DFT results

## Hf3Ti2C2N3 (#160)
MACE-MPA-0 (machine-learned potential) results
lowest zone-centre optic mode frequency (negative when imaginary): 77.23 cm⁻¹

## Li3NbS2Se2 (#35)
PET-OMat-S (machine-learned potential) results
Voigt–Reuss–Hill shear modulus: 5.62 GPa
isotropic Young's modulus in the Voigt–Reuss–Hill (VRH) scheme: 14.21 GPa
Poisson's ratio νH in the Hill approximation: 0.266
longitudinal wave speed cL in a polycrystal: 2.735 km/s
vt (polycrystal): 1.545 km/s
θD from elastic constants: 165.3 K

## CuFeSb (#129)
rVV10 results
ΔHf: 0.1 eV/atom

## TaAu2Pd (#59), constrained to the TaPt2Pd lattice
PBEsol+DMFT results
maximum long-time d-shell magnetic moment in the paramagnetic phase: 0.000 μB
largest unscreened (instantaneous) d-shell local moment: 0.785 μB
quasiparticle mass renormalization: 1.004

## CrRh3 (#221), under biaxial strain of -1% in the (001) plane
r²SCAN results
average DOS within approximately ±0.2 eV of the Fermi level: 0.994 states/eV per atom
mean Fermi speed: 5.067 10⁵ m/s
spin polarization P close to the Fermi level: 22.91 %
largest on-site spin moment: 2.644 μB

## AgGeSeF (P4/nmm)
GGA-PBEsol results
direction-averaged hole mass mh (harmonic mean): 0.343 m₀

## TiMnCo4 (F-43m)
AM05 results
net magnetization: 1.2 μB per atom

## GaAlAs2 (#8)
LAK results
electron band mass: 0.20 m₀